Calculated properties

formula	space group	method	remark	result
rhombohedral ordered In0.4Ga0.4Al0.2N	R3m	PBEsol	-	harmonic mean of the directional hole effective masses 0.276 mₑ; G_Hill 76.74 GPa; Young's modulus (Voigt–Reuss–Hill average) 198.9 GPa; elastic tensor component C11 281.5 GPa; elastic tensor component C12 103.3 GPa
rhombohedral ordered CsRb0.5Na1.5As	R-3m	r2SCAN+SOC	doubtful	harmonic mean of the directional hole effective masses 2.121 mₑ